NaGeN (Pnma)
functional: HSE06
calculated energy gap: 1.6 eV

ScAlHf3MoN6 (C2)
functional: r²SCAN
calculated energy gap: 0.0 eV

W8O23(O2) (P1)
functional: HSE06
calculated energy gap: 2.5 eV

RbMnCoAs2 (I-4m2)
functional: r²SCAN
calculated energy gap: 0.0 eV